Rb2PH (Pnma) by r2SCAN+rVV10 -> electron density-of-states effective mass 0.33 m₀, conduction band effective density of states Nc at 300 K 4.7e+18 cm⁻³, spacing of the two lowest CBs 0.60 eV, hole mass 3.7 m₀, density of states effective mass of holes 8.1 m₀, Nv at 300 K 5.8e+20 cm⁻³
HgZnS2 (I-42d) by DFT-r2SCAN -> electron density-of-states effective mass 0.12 m₀, conduction band effective density of states Nc at 300 K 1e+18 cm⁻³, spacing of the two lowest CBs 2.10 eV, hole mass 0.76 m₀, density of states effective mass of holes 1.0 m₀, Nv at 300 K 2.6e+19 cm⁻³
Mg30CrVO32 (P4/mmm) by r2SCAN+U -> electron density-of-states effective mass 1.7 m₀, conduction band effective density of states Nc at 300 K 5.7e+19 cm⁻³, CB1–CB2 separation within the CBM spin channel 0.38 eV, energy of the opposite-spin conduction band minimum above the CBM 0.34 eV, hole mass 39 m₀, density of states effective mass of holes 7.8 m₀
NaNbO2 (P6_3/mmc) by DFT-r2SCAN -> electron density-of-states effective mass 4.5 m₀, conduction band effective density of states Nc at 300 K 2.4e+20 cm⁻³, spacing of the two lowest CBs 0.04 eV, hole mass 0.73 m₀, density of states effective mass of holes 0.76 m₀, Nv at 300 K 1.7e+19 cm⁻³